DFT results

Calculations on N vacancy close to the GaN(11̄00)/SiO₂ interface (4.4 Å into the GaN from interface 2, site bonded to 4 Ga) with HSE06 (remark: one site in one model; a metastable level; this method missed its lab check) yield a +3/+2 trap level above the GaN valence band edge of 0.37 eV, a (+3/+2) charge transition level below the CBM of GaN of 2.84 eV, a defect level (+3/+2) above E_V of a-SiO₂ of 1.64 eV, an energy from the +3/+2 transition level up to the amorphous SiO₂ CBM of 5.83 eV, a +2/+1 trap level above the GaN valence band edge of 0.33 eV and a (+2/+1) charge transition level below the CBM of GaN of 2.88 eV. Calculations on interstitial H near the interface of Al2O3 on GaN(0001) (5.1 Å into the GaN from interface 2, the N face, (000-1), of GaN against Al2O3, bonded to 1 N at charge +1, bonded to 3 Ga at charge -1) with r2SCAN (remark: one site in one model; one charge is only metastable; the same calculation in HSE06 missed its lab check) yield a +1/0 trap level above the GaN valence band edge of 3.21 eV. With HISS, we obtain for an H interstitial near the interface of fully strained Al₀.₂₅Ga₀.₇₅N on GaN(0001) (depth 2.5 Å in GaN from interface 2 (N-polar (0001̄) GaN/Al₀.₂₅Ga₀.₇₅N), q = +1: bonded to 1 N, q = -1: bonded to 3 Ga) (remark: one site in one model; the same calculation in HSE06 missed its lab check) a +1/-1 trap level above the GaN valence band edge of 3.34 eV. Calculations on H_i at the Si₃N₄/GaN interface for both polarities of GaN (in the amorphous Si₃N₄ layer adjoining the N face of GaN, (0001̄), 2.5 Å away from interface 2, the +1 charge state binding to 1 N, the -1 state to 1 Si) with TASK (remark: one site in one model; its depth differs with its charge; the same calculation in HSE06 missed its lab check) yield a +1/-1 trap level above the GaN valence band edge of 3.04 eV.